DFT results

Pb5SnS6 [P2/m] / r2SCAN-L / computed band gap 0.3 eV
Cd5HgS3Se3 [Cm] / r2SCAN / computed band gap 0.8 eV
SrZrSe3(010) surface [Pnma], 7.9 Å film / HISS / computed band gap 2.5 eV
SiSn [Fmmm], (001) surface, 5.5 Å film, hydrogen-capped / rev-vdW-DF2 / computed band gap 0.9 eV
Pt5Ge [C2/m] / HSEsol / computed band gap 0.0 eV
AmI2(001) surface [P2_1/c], 7.6 Å film / r2SCAN+SOC / computed band gap 0.2 eV
CaSc2Pt3 [P4/mmm] / HSE06 / computed band gap 0.0 eV
V5Ru2Fe [I4/mmm] / HSE06 / computed band gap 0.0 eV